compound & space group & case & theory & remark & ⁶⁹Ga isotropic hyperfine coupling [MHz] & dipolar hyperfine coupling T(⁶⁹Ga) (A∥ = A_iso + 2T) [MHz] \\
\hline
GaN (gallium(III) nitride) & - & complex formed by the N self-interstitial and Ge at the Ga position, charge +1, spin 1/2, about C1 symmetry, nucleus: Ga with 4 N at 1.93 to 1.95 Å, 4.54 Å from the atom with the most spin & HSE & the isotropic part lacks core polarization & 14.5 & 2.26 \\
β-Ga2O3 & C2/m & Li on Ga's site next to Zr on Ga's site, charge 0, spin 1/2, on the Ga site with 4 O at a mean 1.84 Å and the Ga site with 6 O at a mean 2.00 Å, about C1 symmetry, nucleus: Ga with 4 O at 1.81 to 1.89 Å, 1.89 Å from the atom with the most spin & PBEsol on HSE06 geometries & the isotropic part lacks core polarization & -71.4 & 1.50 \\
GaAs (gallium(III) arsenide) & - & complex formed by Te at the As position and O at the As position, charge +1, spin 1/2, about C1 symmetry, nucleus: Ga with 4 As at 2.45 Å, 4.05 Å from the atom with the most spin, the higher in isotropic coupling's size of 2 such & PBEsol on HSE06 geometries & this charge is never the stable one; the isotropic part lacks core polarization & 113 & 4.49 \\
InGaZnO4 (IGZO) & #10 & complex formed by antisite Zn on the Ga sublattice and Li at the Zn position, Ga and Zn ordered in rows, charge +1, spin 3/2, about C1 symmetry, nucleus: Ga with 5 O at 1.87 to 2.14 Å, 1.91 Å from the atom with the most spin & DD-PBE0 on HSE06 geometries & the isotropic part lacks core polarization & -27.2 & -0.37 \\